Relaxed structures from a DFT study of Hf on La's site next to a vacancy of La in La2O3 (P-3m1)

They can include metastable forms, forms that only their symmetry keeps from distorting, and reference structures, such as a clean host or a free molecule. Many lattices were held, and may come from another functional. Learned potentials proposed many of the starting structures, and made any amorphous part.

A supercell with the defect (1 Hf, 46 La and 72 O atoms, charge +1, net moment 1 μB), relaxed in HSE06:
119
Lattice="0 13.6321 0 11.8057 -6.816 0 0 -6.816 -12.254" pbc="T T T"
O 5.915 -10.209 -12.235
O 1.944 3.407 -12.232
O 9.82 -10.322 -12.12
O 9.899 -3.541 -12.123
O 11.531 -0.177 -12.016
La 9.92 -8.056 -10.767
La 5.987 -7.961 -10.757
La 3.848 -4.325 -10.824
La 7.837 2.273 -10.756
La 1.789 5.749 -10.775
La 11.637 -11.478 -10.741
La 8.044 -4.657 -10.723
La 9.806 -1.213 -10.719
La 2.013 -1.084 -10.728
La 5.903 -1.085 -10.735
La 0.044 2.268 -10.699
La 3.905 2.434 -10.716
O 5.851 -5.589 -10.383
O 1.936 -5.569 -10.185
O 7.769 -2.406 -10.191
O 0.099 -2.344 -10.164
O 3.898 4.689 -10.198
O 7.878 -9.078 -10.126
O 5.81 1.148 -10.139
O 2.044 1.169 -10.086
O 9.936 -5.783 -10.044
O 11.786 -2.311 -9.984
O 3.966 -2.203 -9.959
O 9.729 1.073 -10.021
O 9.843 -8.063 -8.383
O 5.934 -7.881 -8.398
O 1.902 5.803 -8.383
O 7.915 -4.635 -8.343
O 3.935 -4.541 -8.284
O 5.999 -1.131 -8.339
O 11.713 2.23 -8.306
O 7.817 2.307 -8.321
O 3.914 2.37 -8.286
O 9.773 -1.185 -8.237
O 1.987 -1.087 -8.207
O 0.061 2.257 -8.157
La 5.911 -5.644 -7.703
La 7.845 -2.372 -7.667
La 5.88 1.121 -7.687
La 7.863 4.564 -7.659
La 3.889 4.671 -7.716
La 1.919 8.036 -7.707
La 9.907 -5.803 -7.606
La 0.029 -2.27 -7.65
La 3.997 -2.237 -7.594
La 2.008 1.14 -7.559
La 9.744 1.117 -7.613
La 0.007 4.584 -7.595
O 11.535 -7.044 -6.23
O 5.992 -3.474 -6.236
O 1.923 -3.421 -6.156
O 4.25 -0.014 -6.224
O 7.865 -6.902 -6.148
O 11.768 -0.014 -6.085
O 9.685 3.348 -6.056
O 5.756 3.513 -6.052
O 2.198 3.783 -6.148
O 9.84 -3.415 -6.014
O 7.767 0.148 -6.025
O 3.984 6.708 -6.035
O 1.958 1.141 -4.845
La 3.939 2.356 -4.819
La 9.785 -7.998 -4.617
La 3.952 -4.57 -4.637
La 7.898 -4.537 -4.6
La 1.928 -1.186 -4.585
La 9.887 -1.157 -4.559
La 5.93 -1.017 -4.584
La 11.78 2.249 -4.617
La 7.869 2.275 -4.558
La 2.038 5.69 -4.599
La 5.839 5.652 -4.567
La 11.758 -4.536 -4.523
O 4.003 -2.291 -4.052
O 9.829 -5.731 -3.953
O 11.752 4.521 -3.981
O 1.975 7.996 -3.98
O 5.923 7.956 -3.957
O 7.872 -2.243 -3.932
O 9.807 1.111 -3.893
O 7.771 4.548 -3.881
O 0.093 4.577 -3.938
O 5.772 1.261 -3.765
O 3.919 4.251 -3.473
O 1.98 -1.33 -2.287
O 7.905 -4.54 -2.157
O 11.697 -4.462 -2.208
O 5.751 5.732 -2.154
O 2.143 5.761 -2.207
O 0.003 9.096 -2.196
O 3.946 9.087 -2.184
O 9.933 -1.2 -2.107
O 5.909 -1.084 -2.119
O 7.892 2.304 -2.059
O 9.774 5.633 -2.141
La 3.911 -2.311 -1.633
La 9.901 -5.699 -1.528
La 7.904 -2.273 -1.529
La 9.904 1.11 -1.485
La 0.193 4.502 -1.544
La 7.777 4.618 -1.529
La 1.944 7.993 -1.537
La 5.933 7.982 -1.523
La 0.011 11.383 -1.546
La 6.036 1.158 -1.444
Hf 3.913 4.846 -1.42
O 3.49 0.916 -0.844
O 5.299 3.527 -0.472
O 2.476 3.97 -0.184
O 3.971 6.537 -0.187
O 7.899 0.011 -0.055
O 3.909 -0.061 -0.044
O 7.742 6.766 -0.017
O 0.105 6.857 -0.021
